Na2NiP2 (space group Cmcm) by HSE06 → theoretical energy gap 0.97 eV
Cd1 Li2 O4 Si1 (space group I-4) by r²SCAN+rVV10 → density ρ 4.09 g/cm³, energy above the convex hull of competing phases 49 meV atom⁻¹, cohesive energy 4.97 eV per atom
ordered LuOI0.5Cl0.5 (space group P4/nmm) by rev-vdW-DF2 → net magnetization 0.00 μ_B/atom
B2 S3 (space group P-6c2) by r²SCAN+rVV10 with independent particles and HSE06's gap, at long wavelengths → static birefringence Δn (IPA) 0.602, independent-particle refractive index in the long-wavelength limit 2.15
Cu1 Si2 Sr2 Zn1 (space group P-6m2) by PBEsol → line resistivity at 8 nm linewidth and 300 K (square cross-section) 25.5 μΩ-cm
Ba2SmTaO6 (space group C2/m) by r2SCAN → formation energy per atom -3.42 eV per atom
CaC2-type BaO2 by r2SCAN → average electron effective mass 0.57 mₑ
Zn2Br7Cl (space group C2/c) by r²SCAN+rVV10 (remark: without LO-TO splitting) → highest phonon wavenumber at q = 0 (without LO–TO splitting) 311 1/cm
Hf1 Nb1 P1 (space group Pnma) by r2SCAN → r.m.s. velocity on the Fermi surface 4.03 10⁵ m/s
Eu1 Rb1 S2 (space group R-3m) by r2SCAN (remark: the magnetic order is undecided) → site magnetic moment (max.) 6.33 μ_B, net magnetization 0.60 T, absolute value of the spin polarization at EF 100 %, min(E_non-FM) − EFM 0.0 meV per magnetic atom
Br3 Cl1 Zn1 (space group P21/m) by r²SCAN+rVV10 → static dielectric constant ε0 7.8
Sc1 Se3 Y1 (space group Cmcm) by r²SCAN+D4 → net magnetization 0.00 μ_B/atom
C4 N4 Pd1 Zn1 (space group I-4m2) by r2SCAN → density ρ 2.49 g/cm³, energy above the convex hull of competing phases 333 meV atom⁻¹, cohesive energy 5.31 eV per atom
K1 N1 O2 (space group Cm) by r²SCAN+rVV10 → net magnetization 0.00 μ_B/atom
Na2 O5 S2 (space group P21/m) by r2SCAN → net magnetization 0.00 μ_B/atom
LBO (LiB3O5) (space group Pna21) by DD-r²SCANH → theoretical energy gap 10.78 eV [experiment: optical gap 8.0 eV (single crystal, absorption edge at 155 nm)]
Ba2LaAsO6 (space group Fm-3m) by r2SCAN → electronic contribution to the dielectric constant 4.20, lowest Γ-point optical vibrational wavenumber 68 1/cm, highest optical phonon frequency for q → 0 including the nonanalytic term 737 1/cm, average frequency ω_avg of the polar lattice vibrations 149 1/cm
Fe1 La2 Li1 O6 (space group R-3) by r2SCAN → theoretical energy gap 1.46 eV
Al2 Os1 Rh1 (space group I4/mmm) by r2SCAN → average volume per atom 13.3 Å^3/atom
I1 O3 Rb1 (space group R3m) by r²SCAN+rVV10 → density ρ 4.80 g/cm³, energy above the convex hull of competing phases -122 meV atom⁻¹, cohesive energy 3.23 eV per atom [experiment: density 4.56 g/cm³]
F6 Li2 Ni1 (space group P-31m), temperature: 300 by Boltzmann equation in PET-MAD (on a structure that the potential relaxed and DFT didn't) → mean LTC at room temperature (phonon Boltzmann equation, machine-learned force field) 3.10 W/mK, largest principal value of the lattice thermal conductivity tensor at room temperature (machine learning interatomic potential, phonon BTE) 4.00 W/mK, κL along the lowest-κ direction at room temperature (MLIP, BTE) 2.70 W/mK, ratio of maximum to minimum directional lattice thermal conductivity at room temperature from the Boltzmann transport equation with a machine learning interatomic potential 1.45, direction-averaged LTC in the isotopically pure limit at room temperature (MLP-based phonon BTE) 3.20 W/mK, average phonon broadening relative to mode frequency at room temperature from the BTE with a machine-learning force field 5.2 %
Se2 Ta1 Tl1 (space group P63/mmc) by PBEsol → formation energy per atom -0.68 eV per atom
Mg1 Rb2 Se4 Si1 (space group C2) by G₀W₀@r²SCAN (with r²SCAN's spin-orbit coupling added) → theoretical direct QP gap (G₀W₀+SOC) 4.46 eV, theoretical difference between the direct and fundamental band gaps (G0W0+SOC) 0.04 eV
Ca1 F4 H2 (space group Fddd) by r2SCAN → density ρ 2.66 g/cm³, energy above the convex hull of competing phases -38 meV atom⁻¹ [experiment: Ca1 F4 H2 (phase not stated): density 2.613 g/cm³]